DFT results

| Compound | Method | Remark | Result |
|---|---|---|---|
| 52.8Al2O3·32.4B2O3·14.8SiO2 glass | r2SCAN+rVV10 | a learned potential made the glass; this method failed its lab check; its conductivities tend to be low | Allen-Feldman thermal conductivity at 100 K 0.440 W m⁻¹ K⁻¹; Allen-Feldman thermal conductivity at 150 K 0.656 W m⁻¹ K⁻¹; Allen-Feldman thermal conductivity at 200 K 0.819 W m⁻¹ K⁻¹; Allen-Feldman thermal conductivity at 250 K 0.940 W m⁻¹ K⁻¹; Allen-Feldman thermal conductivity at 400 K 1.15 W m⁻¹ K⁻¹; Allen-Feldman thermal conductivity at 500 K 1.22 W m⁻¹ K⁻¹ |
| Al0.45Sr0.27Si0.23Ba0.05O0.853N0.401 glass | r2SCAN+rVV10 | a learned potential made the glass; this method failed its lab check; its conductivities tend to be low | Allen-Feldman thermal conductivity at 100 K 0.369 W m⁻¹ K⁻¹; Allen-Feldman thermal conductivity at 150 K 0.519 W m⁻¹ K⁻¹; Allen-Feldman thermal conductivity at 200 K 0.625 W m⁻¹ K⁻¹; Allen-Feldman thermal conductivity at 250 K 0.701 W m⁻¹ K⁻¹; Allen-Feldman thermal conductivity at 400 K 0.828 W m⁻¹ K⁻¹; Allen-Feldman thermal conductivity at 500 K 0.870 W m⁻¹ K⁻¹ |
| Si28C54N18 glass (2.683 g/cc) | r2SCAN+rVV10 | a learned potential made the glass; the alloy has partly unmixed; this method failed its lab check; its conductivities tend to be low | Allen-Feldman thermal conductivity at 600 K 1.65 W m⁻¹ K⁻¹ |
| (In2O3)0.444(SnO2)0.519(Ga2O3)0.037 glass | r2SCAN+rVV10 | a learned potential made the glass; this method failed its lab check; its conductivities tend to be low | Allen-Feldman thermal conductivity at 600 K 0.883 W m⁻¹ K⁻¹ |
| Si0.87Mg0.13O0.267N1.069 glass | r2SCAN+rVV10 | a learned potential made the glass; this method failed its lab check; its conductivities tend to be low | Allen-Feldman thermal conductivity at 100 K 0.484 W m⁻¹ K⁻¹; Allen-Feldman thermal conductivity at 150 K 0.781 W m⁻¹ K⁻¹; Allen-Feldman thermal conductivity at 200 K 1.01 W m⁻¹ K⁻¹; Allen-Feldman thermal conductivity at 250 K 1.18 W m⁻¹ K⁻¹; Allen-Feldman thermal conductivity at 400 K 1.49 W m⁻¹ K⁻¹; Allen-Feldman thermal conductivity at 500 K 1.59 W m⁻¹ K⁻¹ |
| 74TiO2·26BaO glass | r2SCAN+rVV10 | a learned potential made the glass; this method failed its lab check; its conductivities tend to be low | Allen-Feldman thermal conductivity at 100 K 0.391 W m⁻¹ K⁻¹; Allen-Feldman thermal conductivity at 150 K 0.546 W m⁻¹ K⁻¹; Allen-Feldman thermal conductivity at 200 K 0.660 W m⁻¹ K⁻¹; Allen-Feldman thermal conductivity at 250 K 0.743 W m⁻¹ K⁻¹; Allen-Feldman thermal conductivity at 400 K 0.880 W m⁻¹ K⁻¹; Allen-Feldman thermal conductivity at 500 K 0.924 W m⁻¹ K⁻¹ |
| 74.4SiO2·12.8La2O3·9.3MgO·3.5K2O glass | r2SCAN+rVV10 | a learned potential made the glass; this method failed its lab check; its conductivities tend to be low | Allen-Feldman thermal conductivity at 100 K 0.361 W m⁻¹ K⁻¹; Allen-Feldman thermal conductivity at 150 K 0.484 W m⁻¹ K⁻¹; Allen-Feldman thermal conductivity at 200 K 0.568 W m⁻¹ K⁻¹; Allen-Feldman thermal conductivity at 250 K 0.629 W m⁻¹ K⁻¹; Allen-Feldman thermal conductivity at 400 K 0.737 W m⁻¹ K⁻¹; Allen-Feldman thermal conductivity at 500 K 0.776 W m⁻¹ K⁻¹ |
| 39.7Al2O3·32.8Ta2O5·27.6HfO2 glass | r2SCAN+rVV10 | a learned potential made the glass; this method failed its lab check; its conductivities tend to be low | Allen-Feldman thermal conductivity at 100 K 0.362 W m⁻¹ K⁻¹; Allen-Feldman thermal conductivity at 150 K 0.519 W m⁻¹ K⁻¹; Allen-Feldman thermal conductivity at 200 K 0.641 W m⁻¹ K⁻¹; Allen-Feldman thermal conductivity at 250 K 0.735 W m⁻¹ K⁻¹; Allen-Feldman thermal conductivity at 400 K 0.897 W m⁻¹ K⁻¹; Allen-Feldman thermal conductivity at 500 K 0.951 W m⁻¹ K⁻¹ |